tetragonal Pd2Pt7Cu5W2 [I-42m, no. 121] was studied in DFT-PBEsol, where its cell volume per atom equals 14 Å3/atom.

Within DFT-PBEsol, T′-phase lanthanum cuprate (shear strain of +1.8% between the [001] and [110] directions) is found to have a power reflection coefficient at 589 nm of 9.864 %, a refractive index at 589 nm of 1.874, an imaginary part of the refractive index at 589 nm of 0.237, a refractive index at 193 nm of 2.337 and an imaginary part of the refractive index at 193 nm of 1.166.

Within PET-MAD-S 1.6 (machine-learned potential), Ta3In2Te6 [R32] is found to have a c44 of 11.59 GPa, a ν_VRH of 0.296, an aggregate compressional wave velocity V_P of 2.765 km/s, a polycrystalline transverse sound velocity of 1.490 km/s and a Θ_D (elastic) of 161.0 K.

MnP-type vanadium monosulfide ([100] axis strained uniaxially by +1.6%) was studied in SCAN+rVV10, where its N(E) within ~0.2 eV of E_F equals 0.880 states/eV per atom.

Within DFT (r2SCAN), monoclinic Fe2Sr2NaN3 [C2/c, no. 15] (uniaxial [100] strain of -4.5%, laterally clamped) is found to have a net spin moment of 0.0 Bohr magnetons per atom.

Sc2S2Se [Immm] (+4.5% shear strain between [001] and [100]) was studied in DFT-PBEsol, where its calculated E_g^dir equals 1.488 eV.

Within PBEsol+DMFT, trigonal ZrVCrN3 [P3m1, no. 156] (biaxial ε_∥ = -0.75%, (0001) plane) is found to have a largest lasting magnetic moment of any d shell in the paramagnetic regime of 2.350 μB and a largest equal-time local magnetic moment of any d shell of 2.717 μB.

Within PET-OMat-S (machine-learned potential), rhombohedral InHfTe2 [R-3m, no. 166] (remark: without LO-TO splitting) is found to have a highest optical phonon frequency at Γ of 191 cm-1.

tetragonal Sn2CaSrO6 [P4/mmm, no. 123] (cell parameters taken from BaCaSn2O6) was studied in GW (G0W0 from HSE06), where its calculated E_g^dir equals 3.845 eV.

Within hybrid DFT (HSE06), cubic FeBe5 [F-43m, no. 216] is found to have a calculated E_gap of 0.0 eV.

Within DFT (LDA), Hf2S3Te [P3m1] is found to have a formation energy from the elements of -1.5 eV/atom.

monoclinic C6H3Cl3 [C2/c, no. 15] (biaxial ε_∥ = -1.6%, (001) plane) was studied in rVV10, where its hole conductivity effective mass (directional harmonic mean) equals 1.769 mₑ, its strain-induced change in total energy equals 0.619 meV/atom and its average in-plane stress (tensile positive) equals -0.455 GPa.

Within revTPSS, rhombohedral Al3BN4 [R3m, no. 160] is found to have a hole conductivity effective mass (directional harmonic mean) of 0.683 mₑ.

tetragonal Al2Ga5Sb7 [I-4m2, no. 119] was studied in DFT (r2SCAN), where its calculated E_gap equals 0.7 eV.

Within DFT (r2SCAN), tetragonal CrBaLi2O4 [I-42m, no. 121] (cell parameters taken from Li2SrCrO4) is found to have a bulk modulus B_0 of 131 GPa.

monoclinic HfMg3Se2Br6 [P21/c, no. 14] was studied in DFT-PBEsol, where its cell volume per atom equals 28 Å3/atom.

Within TM, orthorhombic PbZr3C [Cmcm, no. 63] (cell parameters taken from Zr3GaC) is found to have a N(E) within ~0.2 eV of E_F of 0.504 states/eV per atom.

AlB2N2Sb [P3m1] was studied in DFT (r2SCAN), where its formation energy from the elements equals 0.0 eV/atom.

Within EAM (force field), hexagonal AlAu2Zr [P63/mmc, no. 194] is found to have a c44 of 15.88 GPa, a ν_VRH of 0.432, an aggregate compressional wave velocity V_P of 3.297 km/s, a polycrystalline transverse sound velocity of 1.144 km/s and a Θ_D (elastic) of 142.1 K.

tetragonal Al2NiFe [P4/mmm, no. 123] was studied in HSE12, where its cell volume per atom equals 11 Å3/atom.

tetragonal W5AlTa4 [P4/mmm, no. 123] (biaxial ε_∥ = -2.4%, (100) plane) was studied in MS1, where its N(E) within ~0.2 eV of E_F equals 0.660 states/eV per atom.

Within PET-OMat-S (machine-learned potential), trigonal AgCo4Al3 [P3m1, no. 156] is found to have a c44 of 45.60 GPa, a ν_VRH of 0.323, an aggregate compressional wave velocity V_P of 5.342 km/s, a polycrystalline transverse sound velocity of 2.730 km/s and a Θ_D (elastic) of 384.9 K.

Within r2SCAN+D3(BJ), monoclinic AsOF [Cc, no. 9] (under 8 GPa pressure) is found to have a hole conductivity effective mass (directional harmonic mean) of 1.475 mₑ.

Within DFT-PBEsol, orthorhombic AlPrBaO4 [Cmcm, no. 63] is found to have a net spin moment of 0.3 Bohr magnetons per atom.

Within DFT-PBEsol, monoclinic AlCoPt [C2/m, no. 12] is found to have a calculated E_gap of 0.0 eV.

Within DFT-PBEsol, Fe3PtNi2 [Cmmm] is found to have a N(E) within ~0.2 eV of E_F of 0.625 states/eV per atom, a spin polarization around the Fermi energy of -39.29 % and a maximum atom-resolved spin moment of 2.696 μB.

Within DFT (r2SCAN), NbCo6Ti5 [Cmmm] (at 2 GPa) (remark: doubtful: the average over energy may be far from the value at the Fermi level itself, and can even change the other way) is found to have a N(E) within ~0.4 eV of E_F of 0.659 states/eV per atom.

Within rVV10, trigonal Sn4TeS7 [P3m1, no. 156] (biaxial ε_∥ = +3%, (0001) plane) is found to have a strain-induced change in total energy of 14.44 meV/atom and an average in-plane stress (tensile positive) of 2.933 GPa.

tetragonal RuTa8 [I4/mmm, no. 139] (biaxial ε_∥ = +1.5%, (100) plane) was studied in DFT (r2SCAN), where its N(E) within ~0.2 eV of E_F equals 0.932 states/eV per atom, its strain-induced change in total energy equals 7.240 meV/atom and its average in-plane stress (tensile positive) equals 4.223 GPa.

Within rVV10, triclinic CH3F2NOS [P-1, no. 2] (biaxial ε_∥ = +1%, (100) plane) is found to have a cell volume per atom of 11 Å3/atom.

Within hybrid DFT (HSE06), rhombohedral CaGe2P2 [R-3m, no. 166] (biaxial ε_∥ = -1.6%, (0001) plane) is found to have a calculated E_gap of 0.0 eV.

Within hybrid DFT (HSE06), Ta2N [P-31m] (-2.4% uniaxial strain along [1-100]) is found to have a N(E) within ~0.2 eV of E_F of 0.274 states/eV per atom and a longitudinal stress in uniaxial tension (+) or compression (−) of -9.518 GPa.